DFT results

With GGA-PBEsol, we obtain for Na2TiNi2S4 (space group C2/m) a density of states within about 0.2 eV of the Fermi level of 0.643 states/eV per atom, a shear modulus (Hill average) of 29.36 GPa, a Young's modulus (Hill average) of 76.14 GPa, a Poisson's ratio (Hill average) of 0.297, a longitudinal speed of sound in a polycrystal of 5.144 km/s and a transverse speed of sound in a polycrystal of 2.766 km/s.
Calculations on a (100)-oriented surface of Zr4IrGa (space group I422, No. 97) (film thickness 16.5 Å) with WC yield a density of states within about 0.2 eV of the Fermi level of 1.066 states/eV per atom.
With r²SCAN, we obtain for a (100)-oriented surface of La3Ni2Ge2 (space group Immm, No. 71) (film thickness 6.4 Å) a density of states within about 0.2 eV of the Fermi level of 0.808 states/eV per atom.
With r²SCAN, we obtain for LaYAg2 (space group P4/mmm, No. 123) a density of states within about 0.2 eV of the Fermi level of 0.773 states/eV per atom and a mean Fermi velocity of 4.485 10⁵ m/s.
With GGA-PBEsol, we obtain for a (11-20)-oriented surface of Ti3MoC4 (space group R-3m, No. 166) (film thickness 6.1 Å) a density of states within about 0.2 eV of the Fermi level of 0.441 states/eV per atom.
Calculations on a (11-20) film of ZrAuGa (about 9 Å thick) with LDA yield a density of states within about 0.2 eV of the Fermi level of 0.926 states/eV per atom.
Calculations on a (100)-oriented surface of Zr4PtZn (space group C2/m, No. 12) (film thickness 16.3 Å) with r²SCAN yield a density of states within about 0.2 eV of the Fermi level of 1.006 states/eV per atom.
With r²SCAN+rVV10, we obtain for a (110)-oriented surface of NbRu2Al (space group P4/mmm, No. 123) (film thickness 6.5 Å) a density of states within about 0.2 eV of the Fermi level of 0.707 states/eV per atom.
Calculations on a (100)-oriented surface of Au2Ag (space group Cmcm, No. 63) (film thickness 6.1 Å) with GGA-PBEsol (remark: doubtful) yield a density of states within about 0.2 eV of the Fermi level of 0.352 states/eV per atom.
With GGA-PBEsol, we obtain for a (100)-oriented surface of Ba5RhAu2 (space group Pbam, No. 55) (film thickness 9.0 Å) a density of states within about 0.2 eV of the Fermi level of 0.814 states/eV per atom.
Calculations on Ti2GaC MAX phase with AM05 yield a density of states within about 0.2 eV of the Fermi level of 0.343 states/eV per atom.
With r²SCAN+D3(BJ), we obtain for a nanosheet of HfSnS2Te2 (space group P2/m, No. 10) (2 layers thick) a density of states within about 0.2 eV of the Fermi level of 0.140 states/eV per atom.
With r²SCAN, we obtain for the (010) surface of Zr2Mo3Si4 (space group P21/c) (6.7 Å film) a density of states within about 0.2 eV of the Fermi level of 0.519 states/eV per atom.
Calculations on a (100)-oriented surface of Rh2Ge (space group Pnma, No. 62) (film thickness 10.8 Å) with r²SCAN yield a density of states within about 0.2 eV of the Fermi level of 0.811 states/eV per atom.
Calculations on Mg2Y3Au2AgIn (space group Amm2, No. 38) with r²SCAN+D3(BJ)-ATM+SOC yield a density of states within about 0.2 eV of the Fermi level of 0.639 states/eV per atom.
Calculations on a (110)-oriented surface of CoNi2Cu (space group P4/mmm, No. 123) (film thickness 7.0 Å) with r²SCAN yield a density of states within about 0.2 eV of the Fermi level of 0.795 states/eV per atom, a spin polarisation near the Fermi level of -68.46 % and a largest spin moment on one atom of 2.132 μB.
With r²SCAN+D3(BJ), we obtain for the (010) surface of Sc6ZnAl5 (space group Cmmm) (21.2 Å film) a density of states within about 0.2 eV of the Fermi level of 0.451 states/eV per atom.
Calculations on a (10-10)-oriented surface of IrCu3 (space group P63/mmc, No. 194) (film thickness 9.0 Å) with optB88-vdW yield a density of states within about 0.2 eV of the Fermi level of 0.913 states/eV per atom.
With GGA-PBEsol, we obtain for Mg2La3In4 (space group C2/m, No. 12) a density of states within about 0.2 eV of the Fermi level of 0.729 states/eV per atom.
With GGA-PBEsol, we obtain for a (010)-oriented surface of LaMoO4 (space group C2/c, No. 15) (film thickness 17.2 Å) a density of states within about 0.2 eV of the Fermi level of 0.309 states/eV per atom, a spin polarisation near the Fermi level of 81.68 % and a largest spin moment on one atom of 0.814 μB.
Calculations on the (10-10) surface of Hf3RhPd2Al3 (space group P-62m) (12.4 Å film) with mBEEF yield a density of states within about 0.2 eV of the Fermi level of 0.654 states/eV per atom.
With GGA-PBEsol, we obtain for TaNiSi (space group P-62m, No. 189) a density of states within about 0.2 eV of the Fermi level of 0.750 states/eV per atom, a shear modulus (Hill average) of 120.9 GPa, a Young's modulus (Hill average) of 308.4 GPa, an elastic constant C11 of 369.5 GPa, an elastic constant C12 of 145.5 GPa and an elastic constant C13 of 172.2 GPa.
Calculations on Ba2Rh (space group P42/mnm, No. 136) with r²SCAN+SOC yield a density of states within about 0.2 eV of the Fermi level of 1.021 states/eV per atom.
Calculations on a (11-20)-oriented surface of MgScIr2Ga2 (space group P-3m1, No. 164) (film thickness 4.3 Å) with r²SCAN (remark: doubtful) yield a density of states within about 0.2 eV of the Fermi level of 0.480 states/eV per atom.